Calculated properties

SnZnPb<sub>2</sub>Se<sub>2</sub>Te<sub>2</sub> [P-1] | r2SCAN meta-GGA (remark: doubtful: the cell and its end members may not have kept one structure) | ΔH<sub>mix</sub> relative to PbSnSeTe (P2/m) and PbZnSeTe (P2/m): 23.39 meV/atom